Formula  Symmetry  Theory  G-modulus [GPa]  E [GPa]
SiAs  P6_3/mmc, #194  r2SCAN+rVV10  26  64